Calculated properties

crystal & symmetry & functional & result \\
\hline
Li2Cd2Ti & P4/m & SevenNet-0 (machine-learned potential) & formation energy -0.04 eV per atom \\
Cd2 Cs1 Pb2 Rb3 & Pm & PBEsol & energy of mixing from Cs2CdPb and Rb2CdPb in the Cmcm structure 1.971 meV/atom \\